r²SCAN predicts that Ir₂ZrSn (space group No. 194) has a ratio of absorption cross-section to particle volume for a small sphere suspended in water at wavelengths of 400 to 700 nm of 9.0 μm²/μm³ and a ratio of absorption cross-section to particle volume for a small sphere suspended in water at wavelengths of 700 to 1350 nm of 6.9 μm²/μm³.

r2SCAN+rVV10 gives C₁₈H₁₄F₄N₂O₂ (space group No. 2) a 2p orbital population per N atom (occupied states) of 3.6, a normalized first moment of the occupied N 2p projected density of states about the VBM of -4.76 eV, a 2p orbital population per F atom (occupied states) of 5.2 and a normalized first moment of the occupied F 2p projected density of states about the VBM of -6.79 eV.

r2SCAN+rVV10 predicts that K₄GaBr₇ (space group No. 5) has a normalized first moment of the occupied Br 4p projected density of states about the VBM of -1.26 eV.

r²SCAN gives LuAu₄ (space group No. 87) a heat of formation of -0.62 eV/atom.

r2SCAN+rVV10 shifted to the HSE06 gap predicts that KLaP₂Se₆ (space group No. 14) has a direct absorption onset at α = 1 μm⁻¹ of 3.10 eV, a theoretical E_onset − Eg of 0.11 eV, a direct absorption onset at α = 10 μm⁻¹ of 3.31 eV, a direct absorption coefficient at 589 nm of 0.00 per μm and a theoretical maximum power conversion efficiency of a 0.5 μm thick solar cell from direct absorption of 3.6 %.

r²SCAN gives ordered MoAs₁.₅P₀.₅ (space group No. 8) a theoretical VBM–CBM gap of 0.00 eV.

r²SCAN predicts that Ba₂CaOsO₆ (space group No. 225) has an intensity reflection coefficient at 450 nm of 23 %, an intensity reflection coefficient at 550 nm of 18 %, an intensity reflection coefficient at 633 nm of 16 % and an intensity reflection coefficient at 650 nm of 15 %.

r²SCAN predicts that CeRh₂Si₂ (space group No. 139) has a free-carrier plasma frequency of 2.27 eV, an rms electron group velocity at EF of 2.21 ×10⁵ m/s, a product of electrical resistivity ρ and carrier mean free path λ of 24.4 ×10⁻¹⁶ Ω m², a smallest principal plasma frequency of 2.18 eV, a maximum plasma energy ħω_p of 2.45 eV and a product of resistivity and electron mean free path along the most favourable axis of 23.5 ×10⁻¹⁶ Ω m².

r²SCAN gives Pd₅GaTe (space group No. 123) a ratio of absorption cross-section to particle volume for a small sphere suspended in water at wavelengths of 400 to 700 nm of 17 μm²/μm³ and a ratio of absorption cross-section to particle volume for a small sphere suspended in water at wavelengths of 700 to 1350 nm of 3.4 μm²/μm³.

r2SCAN+rVV10 gives C₁₄H₂₆AuF₆N₁₀Ni₂O₄P (space group No. 2) an average volume of nickel atoms by Bader partitioning of 8.9 Å3, an average volume of gold atoms by Bader partitioning of 19.2 Å3, an average volume of carbon atoms by Bader partitioning of 8.4 Å3, an average volume of phosphorus atoms by Bader partitioning of 2.1 Å3, an average volume of oxygen atoms by Bader partitioning of 16.0 Å3 and an average volume of nitrogen atoms by Bader partitioning of 15.3 Å3.

r²SCAN predicts that Hf₄Cr₂In₅ (space group No. 10) has a magnitude of the Cr spin magnetic moment with spin-orbit coupling of 2.67 Bohr magnetons and a total spin magnetic moment with spin-orbit coupling of 4.85 μB per formula unit.

r²SCAN gives Ba₄SrAl₆ (space group No. 187) a free-carrier plasma frequency of 2.35 eV, an rms electron group velocity at EF of 2.88 ×10⁵ m/s, a product of electrical resistivity ρ and carrier mean free path λ of 29.4 ×10⁻¹⁶ Ω m², a smallest principal plasma frequency of 2.30 eV, a maximum plasma energy ħω_p of 2.44 eV and a product of resistivity and electron mean free path along the most favourable axis of 26.8 ×10⁻¹⁶ Ω m².

r²SCAN gives NaTl2AsF6 (space group Fm-3m) a cell volume per atom of 16.1 Å³ per atom.

r²SCAN gives Ir₂ZnSi (space group No. 123) an ε2^inter(3 eV) of 12 and an ε2^inter(5 eV) of 7.3.

r²SCAN gives Ni2AuAl (space group P4/mmm) a (ρλ)_max (worst transport axis) of 30.4 ×10⁻¹⁶ Ω m².

r2SCAN+rVV10 predicts that Sr₄Pd₃Bi₈ (space group No. 115) has a free-carrier plasma frequency of 4.60 eV, an rms electron group velocity at EF of 6.44 ×10⁵ m/s, a product of electrical resistivity ρ and carrier mean free path λ of 17.3 ×10⁻¹⁶ Ω m², a smallest principal plasma frequency of 1.32 eV, a maximum plasma energy ħω_p of 5.56 eV and a product of resistivity and electron mean free path along the most favourable axis of 12.1 ×10⁻¹⁶ Ω m².